[r2SCAN on HSE06 geometries] monoclinic gallium sesquioxide, magnesium at the gallium position neighboring sulfur at the oxygen position, charge 0, spin 1/2, on the O site with 3 Ga at a mean 1.91 Å and the Ga site with 6 O at a mean 2.00 Å, about C1 symmetry, nucleus: Ga with 5 O at 1.93 to 2.08 Å and 1 S at 2.33 Å, 2.33 Å from the atom with the most spin (remark: this charge is never the stable one): CQ(⁶⁹Ga) = -6.14 MHz, local spin population from Voronoi analysis = -0.004 electrons
[HSE] wurtzite gallium mononitride (P63mc), molybdenum in an interstitial position, charge +3, spin 3/2, about Cs symmetry, nucleus: Ga with 4 N at 1.93 to 2.00 Å, 3.68 Å from the atom with the most spin, mean of 2 alike: CQ(⁶⁹Ga) = 15.7 MHz, EFG asymmetry parameter η = 0.27, local spin population from Voronoi analysis = 0.009 electrons, Ns↑ − Ns↓ in the atom's PAW sphere = 0.003 electrons, p-orbital spin population in the atom's PAW sphere = 0.005 electrons, integrated d spin density inside the atomic PAW sphere = 0.002 electrons